DFT results

formula	space group	system	method	density of states within about 0.4 eV of the Fermi level [states/eV per atom]
Zr₃NbC₄	Cmmm	neutral vacancy on the Zr sublattice (site 1 of 2), simulation box of 32 atoms	r²SCAN	0.218